Calculated properties

CuTa2Se5 (space group P21/m), no spin / r2SCAN+rVV10 / mass density 7.72 g/cc / cohesion energy 5.04 eV/atom / density of states at the Fermi level 0.344 per eV per atom
GeMoO4 (space group I41md) / r2SCAN+U / E_form -1.95 eV/atom